{"compound": "ZnSnAsP", "space_group": "I212121", "method": "AMSET without the carriers' screening of phonons (r2SCAN's bands fitted to HSE06's, with spin-orbit coupling)", "Seebeck coefficient with 10¹⁹ holes per cm³ at 600 K by AMSET [μV/K]": 377, "rate at which polar phonons scatter holes in the pure crystal at 600 K [per ps]": 30.8, "share of polar phonons in the pure crystal's scattering of holes at 600 K [%]": 89}
{"compound": "Mg3Te2Se", "space_group": "Cmc21", "system": "temperature: 600, bands: hse06, carriers: holes, doping: 19", "method": "AMSET without the carriers' screening of phonons (r2SCAN's bands fitted to HSE06's, with spin-orbit coupling)", "Seebeck coefficient with 10¹⁹ holes per cm³ at 600 K by AMSET [μV/K]": 470, "peak power factor with holes at 600 K by AMSET [μW/(cm K²)]": 5.1, "peak power factor with holes at 600 K by AMSET along the best axis [μW/(cm K²)]": 8.3, "ratio of the best axis's peak power factor with holes at 600 K by AMSET to the worst axis's at that doping": 3.2, "peak figure of merit with holes at 600 K for an assumed lattice": 0.26}
{"compound": "Bi3AlS6", "space_group": "P21/m", "system": "temperature: 600, bands: hse06, carriers: holes, doping: 19", "method": "AMSET without the carriers' screening of phonons (r2SCAN's bands fitted to HSE06's, with spin-orbit coupling)", "Seebeck coefficient with 10¹⁹ holes per cm³ at 600 K by AMSET [μV/K]": 479, "peak power factor with holes at 600 K by AMSET [μW/(cm K²)]": 3.0, "peak power factor with holes at 600 K by AMSET along the best axis [μW/(cm K²)]": 5.2, "ratio of the best axis's peak power factor with holes at 600 K by AMSET to the worst axis's at that doping": 22.6, "peak figure of merit with holes at 600 K for an assumed lattice": 0.17}
{"compound": "Sr3AsP2", "space_group": "P-62m", "system": "temperature: 600, bands: hse06, carriers: holes, doping: 19", "method": "AMSET without the carriers' screening of phonons (r2SCAN's bands fitted to HSE06's, without spin-orbit coupling)", "Seebeck coefficient with 10¹⁹ holes per cm³ at 600 K by AMSET [μV/K]": 383, "peak power factor with holes at 600 K by AMSET [μW/(cm K²)]": 6.3, "peak power factor with holes at 600 K by AMSET along the best axis [μW/(cm K²)]": 9.3, "ratio of the best axis's peak power factor with holes at 600 K by AMSET to the worst axis's at that doping": 1.9, "peak figure of merit with holes at 600 K for an assumed lattice": 0.31}
{"compound": "Th2Se5", "space_group": "Pbcn", "method": "AMSET without the carriers' screening of phonons (r2SCAN's bands fitted to HSE06's, with spin-orbit coupling)", "Seebeck coefficient with 10¹⁹ holes per cm³ at 600 K by AMSET [μV/K]": 494, "rate at which polar phonons scatter holes in the pure crystal at 600 K [per ps]": 111.1, "share of polar phonons in the pure crystal's scattering of holes at 600 K [%]": 67, "conductivity with 10¹⁹ holes per cm³ at 600 K by AMSET [S/cm]": 80}
{"compound": "Ag2HgSnTeS3", "space_group": "P1", "system": "temperature: 600, bands: hse06, carriers: holes, doping: 19", "method": "AMSET without the carriers' screening of phonons (r2SCAN's bands fitted to HSE06's, with spin-orbit coupling)", "Seebeck coefficient with 10¹⁹ holes per cm³ at 600 K by AMSET [μV/K]": 449, "peak power factor with holes at 600 K by AMSET [μW/(cm K²)]": 8.2, "peak power factor with holes at 600 K by AMSET along the best axis [μW/(cm K²)]": 9.4, "ratio of the best axis's peak power factor with holes at 600 K by AMSET to the worst axis's at that doping": 1.4, "peak figure of merit with holes at 600 K for an assumed lattice": 0.38}